DFT (PBEsol) run on α-cristobalite SiO2(101) with 4.9 single silanols per nm², band of the bend of OH bonded to Si (mixed with the motion of the slab's own bonds; Si-O stretch of OH bonded to Si; 2 modes per cell) at the reacting site before the step O-H* + SiH2I2 → O-SiH2I* + HI, 1.6 nm² cell (remark: not checked against measurements) finished: infrared intensity I_⊥ (per cell, field perpendicular to the surface plane) = 11 km/mol
ωB97M-V//r²SCAN+rVV10 run on (0001) surface of GaN, hydrogen-terminated away from the reaction site, reaction NH3(g) + CH3* → NH2* + CH4(g) (exchange with a surface group; the molecule's H atom bonds to the surface group's C atom, and the rest of the molecule stays on the surface) at a surface In atom next to Ga, 3/4 ML H, with an H-terminated Ga neighbour, 1.05 nm² supercell (remark: not checked against measurements) finished: adsorption energy before reaction (negative if bound) = -1.93 eV, reaction energy from separated reactants to separated products = -0.84 eV, product-complex energy relative to the separated reactants (products adsorbed, not yet desorbed) = -1.22 eV, product desorption energy = 0.38 eV
HSE06 on r²SCAN geometries run on amorphous In-Ga-Zn-O (In:Ga:Zn = 2:1:1), In atom (bonded to 6 O; 3.03 Å from the defect) at interstitial H (charge -1; as a hydroxyl; nearest metals Zn at 2.5 Å, Ga at 2.8 Å, In at 2.8 Å, In at 3.0 Å and In at 3.0 Å) (remark: such values missed their lab check, which had only other elements; a learned potential made the glass; it may ionize in a larger cell; metals trap two of the electrons, and in HSE06 such forms are almost never as stable as charge +1) finished: nuclear quadrupole interaction constant C_Q(¹¹⁵In) = 189 MHz
r²SCAN+rVV10 run on SiH(NMe2)3 adsorbed on TiN(111), with a full layer of O in the places of the next N, not dissociated, surface concentration 1.08E14 cm-2 (remark: not checked against measurements; an idealized termination; at best metastable, as a reacted form is lower in r2SCAN+rVV10; a bond of the surface opens) finished: ΔE_ads (negative means binding) = -1.48 eV
r2SCAN meta-GGA run on amorphous Ga-Zn oxide (Ga:Zn = 1:1), Zn atom (neighbours O at 1.86, 1.92 and 1.96 Å; H at 1.77 Å; nearest metal Zn at 3.06 Å; 1.77 Å from the defect) at interstitial H (charge 0; as H on metal; nearest metals Zn at 1.8 Å, Zn at 1.9 Å, Zn at 3.0 Å, Ga at 3.2 Å and Zn at 3.3 Å) (remark: a learned potential made the glass; the structure isn't a minimum in HSE06; the isotropic part lacks core polarization; this form is never the stable one in HSE06) finished: A_iso(⁶⁷Zn) = -38.1 MHz, ⁶⁷Zn HFC tensor principal value of least magnitude = -16.6 MHz, intermediate-magnitude principal value of the ⁶⁷Zn hyperfine tensor = -44.5 MHz, largest-magnitude ⁶⁷Zn A-tensor principal component = -53.3 MHz
r2SCAN meta-GGA run on cubic elemental silicon [Fd3̄m], hydrostatic tensile loading (remark: on a k-mesh that may miss the band edges) finished: theoretical E_gap (avg. linear strain = 10%) = 0.75 eV, theoretical E_gap (avg. linear strain = 12%) = 0.24 eV, theoretical E_gap (avg. linear strain = 14%) = 0.00 eV, theoretical E_gap (avg. linear strain = 16%) = 0.00 eV, theoretical E_gap (avg. linear strain = 18%) = 0.00 eV
B3LYP-D4/C-PCM run on OH⁻-mediated Sc–O bond scission in the Sc₂O₃ model cluster Sc(OH)F(H₂O)-OSc(OH)₂(H₂O) in water, hydrolysis reaction, 3 additional explicit waters, etchant concentration 1 mol/L (remark: this method missed its lab check; the metal has fewer neighbors than in many solids, so may react far more easily than its film; the metal may hold too few waters; ωB97M-V's barriers on metals are below measured ones; forms with a further bridge, which can be much lower, were left out) finished: Gibbs free energy increase at 25 °C between the two points that define the ωB97M-V barrier = 39.2 kJ/mol
PBEsol ΔSCF on HSE06 geometries run on a-Al₂O₃ on a-In₃GaZn₂O₈, O atom (bonded to 1 Ga at 1.81 Å, 1 Zn at 1.87 Å and 1 In at 2.15 Å; 4.9 Å from the defect's centre; 1.8 Å into the amorphous In3GaZn2O8 from the interface) at an O vacancy (charge 0; 0.1 Å into the amorphous In3GaZn2O8 from the interface) in a stack (remark: atoms' shifts narrowly missed their lab check; one small model of the interface; not converged with the cell's size) finished: XPS binding-energy shift of O 1s from the same atom's defect-free value = -0.23 eV, ΔE_B^initial(O 1s) vs. the same atom without the defect = -0.22 eV, final-state component of the O 1s CLS vs. the same atom in the defect-free cell = -0.01 eV
r²SCAN ΔSCF run on germanium-I, P–C defect pair (P_Ge–C_Ge), at the measured lattice, charge -1, atom: P with 3 Ge at 2.36 to 2.37 Å, part of the defect (remark: such values missed their lab check, which had only other elements; one k-point can split like atoms by about 0.3 eV) finished: P 2p core-level shift with respect to P_Ge in the +1 charge state = -1.42 eV, initial-state contribution to the P 2p core-level shift relative to substitutional P on the Ge site in charge state +1 = -1.52 eV, final-state relaxation contribution to the P 2p BE shift (reference: P on the Ge sublattice at charge +1) = 0.10 eV
LAK with a full core hole on r²SCAN geometries run on amorphous-phase Ga₂O₃, O atom (neighbours Ga at 1.82 Å (which has 5 O), Ga at 1.84 Å (4 O), Ga at 1.89 Å (4 O); 3.07 Å from the defect) at an O vacancy (charge +2; the missing O was bonded to 3 Ga; nearest metals Ga at 2.2 Å, Ga at 2.4 Å, Ga at 2.7 Å, Ga at 3.4 Å and Ga at 3.5 Å) (remark: such values missed their lab check; a learned potential made the glass) finished: defect-induced shift of the same atom's O K-edge onset = -0.27 eV, O K-edge absorption centroid shift relative to the same atom without the defect = -0.04 eV
r²SCAN+rVV10 run on one Se atom on pristine 2D SiO₂ (freestanding hexagonal bilayer) (remark: r2SCAN+rVV10 missed the one such barrier measured; the atom probably desorbs more easily than it passes) finished: activation energy for crossing the sheet from the site where it lands = 1.00 eV
B3LYP-D4/C-PCM run on second transition state in the aqueous cleavage of the Si-Si bond of SiH2(OH)-Si(SiH3)2GeH3 (a cluster model of SiGe) by HF2⁻, 3 further explicit waters, etchant at 1 mol/L, associative path; at this point: Si-F forms, Si-O breaks and H transfer finished: length of the Si–Si bond to the leaving group = 2.350 Å, imaginary frequency magnitude = 63 cm^-1, Si···F distance for the bond being formed = 3.492 Å, forming bond–leaving group bond angle = 82 °